## Bi3FeMo2O12 (C2/c)
r2SCAN+U results
bulk over shear modulus: 2.14
longitudinal sound speed: 4.31 km/s
transverse sound speed: 2.32 km/s
mean sound speed: 2.59 km/s
Debye temperature: 321 K
minimum lattice thermal conductivity: 0.86 W/(m K)

## MnGeTe4 (No. 10)
r2SCAN+rVV10 results
remark: metallic, and in good metals electrons carry most of the heat
bulk over shear modulus: 2.56
longitudinal sound speed: 2.81 km/s
transverse sound speed: 1.42 km/s
mean sound speed: 1.59 km/s
Debye temperature: 157 K
minimum lattice thermal conductivity: 0.35 W/(m K)

## Mg5Hf3 (P4/mmm)
DFT (r2SCAN) results
remark: metallic, and in good metals electrons carry most of the heat
bulk over shear modulus: 2.32
longitudinal sound speed: 3.68 km/s
transverse sound speed: 1.93 km/s
mean sound speed: 2.15 km/s
Debye temperature: 227 K
minimum lattice thermal conductivity: 0.53 W/(m K)

## ErSi (No. 62)
DFT (r2SCAN) results
remark: metallic, and in good metals electrons carry most of the heat
bulk over shear modulus: 1.33
longitudinal sound speed: 5.06 km/s
transverse sound speed: 3.09 km/s
mean sound speed: 3.42 km/s
Debye temperature: 370 K
minimum lattice thermal conductivity: 0.83 W/(m K)